{"compound": "amorphous InGaZnO4 with 6.9 OH per nm²", "system": "surface Ga atom (bonded to 4 O, and to N of the adsorbate; 1.0 Å below the adsorbate-free surface's top heavy atom) beside the adsorbed product of the step O-H* + Hf(NMe2)4 → O-Hf(NMe2)3* + HNMe2, coverage 0.86 per nm²", "method": "r2SCAN+rVV10", "remark": "one small patch, and a learned potential made the glass; the surface is metastable, as it has a lower form; the product may have lower forms", "shortest Ga–O bond length [Å]": 1.86, "length of the longest gallium–oxygen bond [Å]": 2.04, "gallium–nitrogen bond distance to the adsorbate [Å]": 1.99}